Task: estimate the harmonic transition-state theory on rev-vdW-DF2 result for the reaction Ni(tmeda)Cl2* + SiH3* → Ni(tmeda)Cl* + SiH3Cl* on Ni/Si-terminated NiSi(111) (tmeda: tetramethylethylenediamine) (remark: this method missed its lab check on barriers; no saddle, as the path falls straight to the products; further bonds break past the saddle).
Answer: log10 of the site-normalized forward rate constant in s⁻¹ at unit coverages, 200 °C 2.8, log10 of the site-normalized forward rate constant in s⁻¹ at unit coverages, 300 °C 4.3, log10 of the site-normalized forward rate constant in s⁻¹ at unit coverages, 400 °C 5.4 and base-10 logarithm of the per-site reverse rate constant in s⁻¹ at 300 °C and unit coverages -2.0

Task: estimate the r2SCAN+rVV10 result for an N atom (in C4H12N2Sn; bonded to 2 C and Sn) of the adsorbed product of the step O-Sn(NMe2)3* + H → O-Sn(NMe2)2* + HNMe2 (earlier: Sn(NMe2)4 binds at O-H and loses NMe2 as HNMe2) on α-cristobalite SiO2(101) with 4.9 single silanols per nm² (coverage 0.61 per nm²) (remark: the product may have lower forms).
Answer: r(N-C) 1.44 Å, r(N-Sn) 2.14 Å and Δz above the uppermost heavy atom of the adsorbate-free surface 2.4 Å

Task: estimate the harmonic transition-state theory on rev-vdW-DF2 result for Ti(HF)NF₂(a) → TiNF₂(a) + HF(a), TiN(100), N/Ti termination (remark: this method missed its lab check on barriers; a bond is so stretched that an adsorbate may be little more than its pieces; freeing the products takes more than this barrier; a reactant or product has no intact minimum).
Answer: log10 of the forward rate coefficient in s⁻¹ at 200 °C 11.0, log10 of the forward rate coefficient in s⁻¹ at 300 °C 11.4 and log10 of the forward rate coefficient in s⁻¹ at 400 °C 11.7

Task: estimate the rev-vdW-DF2 result for Al-terminated RuAl(100) with an adlayer of F atoms (lateral cell area: 1.07 nm²) (remark: not checked against measurements; the surface itself rearranges; may be far too high, as forms that rebuild the surface were set aside).
Answer: adlayer formation energy per adsorbate at 20.5/nm², with gas-phase F₂ as the reference state -3.89 eV, adlayer formation energy per adsorbate at 21.4/nm², with gas-phase F₂ as the reference state -3.81 eV and adlayer formation energy per adsorbate at 22.3/nm², with gas-phase F₂ as the reference state -3.71 eV

Q: What does DD-PBE0 on HSE06 geometries give for Ge on N's site in wurtzite AlN (P63mc) (charge +1, spin 1, about Cs symmetry, nucleus: Al with 4 N at 1.86 to 2.28 Å and 1 Ge at 2.42 Å, 2.42 Å from the atom with the most spin) (remark: the isotropic part lacks core polarization)?
A: The ²⁷Al isotropic hyperfine coupling constant is -5.50 MHz and the axial hyperfine coupling constant b of ²⁷Al with A∥ = a + 2b is 6.81 MHz.

Task: estimate the transition-state theory on ωB97M-V//PBE0-D3(BJ) result for the gas-phase reaction ZnCl(NHEt) → ZnHCl + HN=CHMe (remark: not checked against measurements).
Answer: log10(k∞/s⁻¹) at 200 °C -6.5, log10(k∞/s⁻¹) at 300 °C -3.1 and log10(k∞/s⁻¹) at 400 °C -0.7

Task: estimate the ωB97M-V//ωB97X-D3(BJ) result for an intermediate in the gas-phase ligand-exchange reaction Ga(CH₃)₃ + AlH₃ → GaH(CH₃)₂ + AlH₂(CH₃) (singlet state, old and new bonds both present) (remark: not checked against measurements).
Answer: ΔH_298 with respect to the isolated reactants -97.8 kJ/mol

Task: estimate the PBEsol ΔSCF on r2SCAN+rVV10 geometries result for an I atom (bonded to Hf, and to Al of the surface) of intact adsorbed HfI4 on amorphous Al2O3 with 7.2 OH per nm² (coverage 0.90 per nm²) (remark: not checked against measurements; one small patch, and a learned potential made the glass; the surface is metastable, as it has a lower form; a bond of the surface opens).
Answer: ΔEB(I 3d5/2) relative to Hf-bonded I in HfI₄ gas -2.31 eV